[HSE06] CaScCu2Ga2 [P-3m1, trigonal]: volume = 19.0 Å³/atom
[LDA] CaBi2S2O2 [Cm, monoclinic]: volume = 21.7 Å³/atom